DFT results

- an O vacancy with added S near the interface of amorphous SiO2 on amorphous InGaZnO4 (model 2), 0.5 Å into the amorphous InGaZnO4 from interface 1: HISS (remark: one site in one model; a metastable level in HSE06; includes a wider rearrangement of the stack; the same calculation in HSE06 missed its lab check) transition level above valence band of amorphous InGaZnO4 (+2/+1) 2.53 eV, transition level above valence band of amorphous InGaZnO4 (+1/0) 1.17 eV
- breakdown of Al(CH3)I already adsorbed on molybdenum (110) into AlI* and CH3*: optB88-vdW//rev-vdW-DF2 (remark: this method puts whole depositions too far uphill; an adsorbate has partly split; a pose with a barely broken bond is lower) reaction energy (each species adsorbed separately) 0.15 eV
- c-indium(III) oxide, point defect Cu_In, In site with S6 symmetry, neutral charge state, 2 unpaired electrons, defect concentration 1×10²⁰ cm⁻³: r2SCAN + T-matrix and Boltzmann transport (remark: this method missed its lab check; leaves out scattering by the defect's spin or reorientation) mean phonon-defect scattering rate from the mass change alone (0.5 THz) 0.0031 ns⁻¹, mean phonon-defect scattering rate from the mass change alone (1 THz) 0.048 ns⁻¹, mean phonon-defect scattering rate from the mass change alone (1.5 THz) 0.24 ns⁻¹, mean phonon-defect scattering rate from the mass change alone (2 THz) 0.84 ns⁻¹, mean phonon-defect scattering rate from the mass change alone (3 THz) 8.7 ns⁻¹, mean phonon-defect scattering rate from the mass change alone (4 THz) 20 ns⁻¹
- hydroxylated w-ZnO(0001) with a bridging OH density of 5.6 nm⁻², band of the antisymmetric Mo-O stretch of O bonded to Mo and Zn (one mode per cell) at the reacting site after the step O-H* + MoO2Cl2 → O-MoO2Cl* + HCl, computational cell 1.1 nm² in area: rev-vdW-DF2 (remark: such values missed their lab check in r2SCAN+rVV10; the slab has an unscreened polarization field; the product may have lower forms) harmonic wavenumber 795 cm-1
- gaseous ScMe3⁺, doublet, cation of: trimethylscandium: ωB97X-D3(BJ) Hirshfeld charge on the Sc atom 0.93 e, least positive Hirshfeld charge on one methyl ligand -0.12 e, most positive Hirshfeld charge on one methyl ligand 0.31 e, Hirshfeld spin population on the Sc atom 0.16, lowest Hirshfeld spin population on one methyl ligand 0.00, highest Hirshfeld spin population on one methyl ligand 0.83
- CHNH2 adsorbed on F-precovered Ir(111) with 9.7 F atoms per nm², slab area 1.03 × 10⁻¹⁴ cm² per cell: optB88-vdW//rev-vdW-DF2 (remark: the same calculation in rev-vdW-DF2 missed its lab check on clean surfaces) formation energy (against CH4(g), NH3(g) and H2(g)) -0.82 eV, change in adsorption energy from the clean surface (positive if weaker) -1.11 eV
- gaseous Nb(iPr)F4: PBE0-D3(BJ) Nb-C distance (centre to ligand) 2.139 Å, shortest Nb-F distance (centre to ligand) 1.844 Å, longest Nb-F distance (centre to ligand) 1.872 Å, intrinsic atomic orbital charge on the central Nb 2.00 e, Bader charge on the central Nb 2.83 e
- gaseous SiI3, name: triiodosilyl radical: binary-encounter-Bethe (BEB) theory on Hartree-Fock orbitals with an ωB97M-V threshold (remark: not checked against measurements) peak total electron-impact ionization cross section 18.5 Å², electron energy at the peak of the ionization cross section 54 eV
- gaseous CuCl(OH2), name: aquachlorocopper: CCSD(T)//ωB97X-D3(BJ) (remark: not checked against measurements) adiabatic ionization energy 9.27 eV, vertical electron affinity 0.53 eV, adiabatic electron affinity (the anion is in loosely held pieces) 0.46 eV, anion vertical detachment energy (the anion is in loosely held pieces) 1.88 eV
- reaction Sc(MeCp)2* → Sc(cyclo[C(CH2)CHCHCHCH])(MeCp)* + H* on Sc/Si-terminated ScSi(010) (axes c < a < b): RPBE//rev-vdW-DF2 (remark: the barrier may be too low, as DFT didn't follow the whole path) activation barrier from the adsorbed reactant 1.21 eV
- aqueous Si(OH)3-CH2SiH3 + HF reaction (Si-C cleavage, SiC or SiCO cluster model), 1 further explicit water, etchant at 1 mol/L, an alternative to the lowest path found, direct path with no adduct: r2SCAN-D4/SMD//B3LYP-D4 (remark: this method missed its lab check) Gibbs energy barrier at 25 °C (largest rise from the reactants or any minimum reached first) 165.1 kJ/mol
- β-Sn symmetric tilt GB (rotation axis [1-10], GB plane (114)): r2SCAN (remark: not checked against measurements) work of cleaving the perfect crystal on the boundary's planes 0.89 J/m²
- L21 Cu2HfAl: r2SCAN + Boltzmann transport (remark: this method missed its lab check) phonon-limited resistivity at 295 K 12.9 μΩ cm, phonon-limited resistivity at 373 K 16.5 μΩ cm, phonon-limited resistivity at 673 K 30.1 μΩ cm
- gaseous XeF2⁻, doublet, anion of: xenon difluoride: ωB97X-D3(BJ) zero-point energy 0.042 eV
- free-standing (010) slab of monoclinic (P21/c) HfO2 with 6 cation layers, biaxially strained by -1.5%, no adsorbates: r2SCAN+rVV10 (remark: not checked against measurements) mean cation Bader charge in cation layer 1 (counted from the surface, mean of both faces) 2.60 e, mean cation Bader charge in cation layer 2 (counted from the surface, mean of both faces) 2.63 e, mean cation Bader charge in cation layer 3 (counted from the surface, mean of both faces) 2.64 e
- 4H-SiC in P63mc, C on Si's site next to Cl on C's site, 4H polytype, charge +3, Cs symmetry, atom: the defect's C, with 3 C as neighbours: r2SCAN on-site force constant (stiffest axis, with all other atoms held) 30.2 eV/Å², on-site force constant (middle axis, with all other atoms held) 29.0 eV/Å², on-site force constant (softest axis, with all other atoms held) 21.5 eV/Å²